According to DFT-PBEsol, Li3Te4TaO12 (space group P1) has a mean electron mass of 1.50 m_e.